DFT results

CCSD(T)//ωB97X-D3(BJ) run on gaseous RuOBr2, name: dibromooxoruthenium (remark: not checked against measurements) finished: vertical detachment energy of the anion = 3.15 eV